## Ni₂Mo₃O₈ (space group P6₃mc, No. 186), chromium dopant on a nickel site (Cr_Ni) (4-fold site), 1 in 4
PBEsol+SOC results
remark: doubtful: the moment doesn't fit the electron count, so bands are partly filled on this k-mesh
total spin magnetic moment of the cell: 9.025 μ_B
largest atomic spin magnetic moment: 3.073 μ_B
magnitude of the largest atomic orbital magnetic moment: 0.202 μ_B

## CaPdAgZn (space group R3m, No. 160), platinum dopant on a palladium site (Pt_Pd), 1 in 8
r2SCAN meta-GGA results
lattice parameter a: 4.429 Å
unit-cell parameter c: 14.64 Å
average distance from the impurity site to the 10 nearest atoms: 2.852 Å
relative variation of the volume per atom: -0.077 %

## SrPdF₅ (space group C2/c, No. 15), iridium dopant on a palladium site (Ir_Pd), 1 in 4
r2SCAN meta-GGA results
remark: doubtful: the cells may be in different spin or electronic states, so their differences needn't come from the stated change
lattice parameter a: 9.561 Å
unit-cell edge length b: 6.603 Å
unit-cell parameter c: 8.372 Å
average distance from the impurity site to the 6 nearest atoms: 1.974 Å
relative variation of the volume per atom: -0.337 %

## MgCdHgS3 (space group Imm2), (010) surface, 6.2 Å film
MS-PBEl results
ionization energy: 5.66 eV

## chalcopyrite CuBSe₂, indium dopant on a copper site (In_Cu), 1 in 10
r2SCAN meta-GGA results
computed maximum gap around the Fermi energy: 0.881 eV
computed energy of the lowest unoccupied state relative to the highest occupied state: 0.509 eV

## Pt₂SSe₂Te (space group Pm, No. 6), neutral selenium interstitial (Seᵢ), 24-atom cell, from the pure elements
HSE06+D3(BJ) results
remark: doubtful: it includes the strain energy of another functional's geometry
energy of formation: 1.67 eV

## GeS₂ (germanium disulfide) (space group Fdd2, No. 43), (100) surface, 6.4 Å film
N12-SX results
computed band gap: 2.21 eV
lab value: bulk GeS2 (phase not stated): band gap 3.4 eV

## Be4FeSi (space group F-43m)
DFT-LDA results
formation enthalpy: -0.31 eV atom⁻¹

## K₃RbAuBr₂Cl (space group Pm, No. 6)
HLE17 results
m_e*: 0.86 m₀

## Na2LiTaS4 (space group P-42m), Zr substituting for Ta, 1 in 4
r2SCAN meta-GGA results
total spin magnetic moment of the cell: 1 μ_B
largest atomic spin magnetic moment: 0.145 μ_B

## Ag₁₂CuIn₃ (space group P4/mmm, No. 123), neutral vacant silver site (Va_Ag) (site 4 of 5), 32-atom cell
SG4 results
N(E) within ~0.4 eV of E_F: 0.315 states/eV per atom

## AgCuAlInTe₄ (space group I4̄, No. 82)
GGA-PBEsol results
bulk modulus B: 51 GPa

## Au3Ag2In3 (space group C2/m), Pb substituting for In (next to 4 Ag and 6 Au), 1 in 9
GGA-PBEsol results
N(E) within ~0.4 eV of E_F: 0.292 states/eV per atom

## Ti5CN4 (space group I4/mmm), neutral Ti vacancy (next to 4 C and 2 N), 50-atom cell, from the pure elements
SevenNet-0 (machine-learned potential) results
energy of formation: 5.24 eV

## Fe₈Al₃ (space group R3̄m, No. 166), (101̄1) surface, 3.4 Å film
GGA-PBEsol results
average distance from each atom to its closest neighbor: 2.307 Å
distance between the top and bottom atomic planes of the slab: 2.943 Å
minimum interatomic distance: 2.188 Å

## TiPd₂Sn, (100) thin film, about 8 Å thick ({110} on the underlying tetragonal axes), with Rh for the outermost Pd
GGA-PBEsol results
total magnetic moment per atom: 0.12 Bohr magnetons per atom